Compound & Space group & Case & Theory & Remark & Result \\
\hline
Ga5Al2As3Sb4 & Imm2 & Si substituting for Ga (next to 3 As and 1 Sb), 1 in 10 & r²SCAN & - & theoretical HOMO-LUMO energy gap ΔE$_{HL}$ 0.000 eV \\
magnesium indium oxide (Mg$_{3}$In$_{2}$O$_{6}$) & No. 160 & $\mathrm{Pb_{In}}$ defect (5-fold site), 1 in 6 & B3LYP & - & theoretical HOMO-LUMO energy gap ΔE$_{HL}$ 0.000 eV \\
SiSb$_{4}$Te$_{7}$ & No. 164 & $\mathrm{Ge_{Sb}}$ defect (site 1 of 2), 1 in 12 & SG4 & - & theoretical HOMO-LUMO energy gap ΔE$_{HL}$ 0.000 eV \\
zincblende HgTe & - & $\mathrm{I_{Te}}$ defect, 12.5% I & PBEsol & - & theoretical HOMO-LUMO energy gap ΔE$_{HL}$ 0.000 eV \\
Ge$_{8}$S$_{3}$Te$_{5}$ & No. 6 & $\mathrm{Ge_{S}}^{0}$ defect (site 1 of 3), 32-atom cell & vdW-DF3-opt2 & - & theoretical HOMO-LUMO energy gap ΔE$_{HL}$ 0.000 eV \\
titanium indium nitride (Ti$_{3}$InN) & No. 221 & $\mathrm{O_{N}}$ defect, 1 in 8 & HSE06 & - & theoretical HOMO-LUMO energy gap ΔE$_{HL}$ 0.000 eV \\
magnesium silver tin selenide (MgAg$_{2}$SnSe$_{4}$) & No. 121 & $\mathrm{In_{Sn}}$ defect, 1 in 4 & PBEsol & - & theoretical HOMO-LUMO energy gap ΔE$_{HL}$ 0.000 eV \\
Pb4Cd2SnTe7 & Cm & Ag substituting for Pb (site 2 of 4), 1 in 12 & PBEsol & - & theoretical HOMO-LUMO energy gap ΔE$_{HL}$ 0.000 eV \\
iron fluoride (FeF$_{3}$) & No. 141 & $\mathrm{Ru_{Fe}}$ defect, 1 in 8 & HSE06 & - & theoretical HOMO-LUMO energy gap ΔE$_{HL}$ 2.060 eV; total magnetic moment per cell 4 μ_B; max. atomic spin moment m$_{s}$ 4.277 μ_B \\
post-perovskite MgGeO$_{3}$ & No. 63 & $\mathrm{Ni_{Ge}}$ defect, 1 in 6 & LDA+U & - & theoretical HOMO-LUMO energy gap ΔE$_{HL}$ 1.227 eV \\
hafnium titanium selenide (HfTiSe$_{4}$) & No. 74 & $\mathrm{F_{i}}^{0}$ defect, 24-atom cell & r²SCANh & - & theoretical HOMO-LUMO energy gap ΔE$_{HL}$ 0.000 eV; total magnetic moment per cell 1 μ_B; max. atomic spin moment m$_{s}$ 0.194 μ_B \\
rubidium silver antimonide (Rb$_{5}$AgSb$_{2}$) & No. 166 & $\mathrm{Rb_{Ag}}^{0}$ defect, 32-atom cell & vdW-DF-cx & - & theoretical HOMO-LUMO energy gap ΔE$_{HL}$ 0.436 eV \\
In$_{5}$Al$_{3}$As$_{4}$Sb$_{4}$ & No. 160 & - & r²SCAN & - & theoretical HOMO-LUMO energy gap ΔE$_{HL}$ 0.000 eV \\
cadmium mercury telluride (CdHg$_{5}$Te$_{6}$) & No. 1 & $\mathrm{Hg_{Te}}^{0}$ defect (site 6 of 6), 24-atom cell & HLE16 & - & theoretical HOMO-LUMO energy gap ΔE$_{HL}$ 0.374 eV \\
hafnium zirconium titanium selenide (HfZrTi$_{2}$Se$_{8}$) & - & $\mathrm{S_{Se}}$ defect (next to 2 Ti and 1 Zr) in a sheet, 1 in 32 & PBEsol & - & theoretical HOMO-LUMO energy gap ΔE$_{HL}$ 0.000 eV \\
In2Ga4As5Sb & C2 & - & optB88-vdW & - & theoretical HOMO-LUMO energy gap ΔE$_{HL}$ 0.000 eV \\
SiGe & P63mc & neutral Ge vacancy (site 1 of 3), 36-atom cell & HSE06 & doubtful: the moment doesn't fit the electron count, so bands are partly filled on this k-mesh & theoretical HOMO-LUMO energy gap ΔE$_{HL}$ 0.000 eV; total magnetic moment per cell 2.5 μ_B; max. atomic spin moment m$_{s}$ 0.184 μ_B \\
gallium aluminum arsenide (Ga$_{3}$AlAs$_{4}$) & No. 4 & $\mathrm{Ge_{Ga}}$ defect (site 3 of 3), 1 in 12 & HSE06 & - & theoretical HOMO-LUMO energy gap ΔE$_{HL}$ 0.000 eV \\
In3NP2 & Imm2 & Si substituting for P, 1 in 10 & PBEsol & - & theoretical HOMO-LUMO energy gap ΔE$_{HL}$ 0.000 eV \\
D019 Ti$_{3}$Al & - & $\mathrm{Ge_{Ti}}$ defect, 1 in 18 & r²SCAN & - & theoretical HOMO-LUMO energy gap ΔE$_{HL}$ 0.000 eV \\
MgZnSe2 & Cm & Ni substituting for Zn (site 1 of 2), under +0.8% of biaxial strain in the (10-10) plane ({211} on the underlying cubic axes), 1 in 8 & DD-r²SCANH & - & theoretical HOMO-LUMO energy gap ΔE$_{HL}$ 2.624 eV; total magnetic moment per cell 2 μ_B; max. atomic spin moment m$_{s}$ 1.625 μ_B \\
RbCaBrI$_{2}$ & No. 11 & $\mathrm{S_{Br}}$ defect, 1 in 6 & HISS & - & theoretical HOMO-LUMO energy gap ΔE$_{HL}$ 2.660 eV; total magnetic moment per cell 1 μ_B \\
hafnium rhodium boride (HfRh$_{3}$B) & No. 221 & - & SCAN+rVV10 & - & theoretical HOMO-LUMO energy gap ΔE$_{HL}$ 0.000 eV \\
Sn$_{3}$Si$_{5}$C$_{2}$Ge$_{6}$ & No. 1 & - & LDA & - & theoretical HOMO-LUMO energy gap ΔE$_{HL}$ 0.000 eV \\